DFT results

1. BaYPt4 (F-43m): DFT (PBEsol) E_f -0.9 eV atom⁻¹
2. Zn3STe2 (C222): HSEsol calculated smallest direct gap 1.138 eV
3. PtFe3Mn (I4mm): DFT (r2SCAN) DOS within ~0.2 eV of EF 0.482 states/eV per atom, spin polarisation of the electronic states near the Fermi level -44.77 %, max. atomic spin moment ms 3.713 Bohr magnetons
4. GeI4 (I-42m): r²SCAN+D3(BJ) calculated smallest direct gap 2.100 eV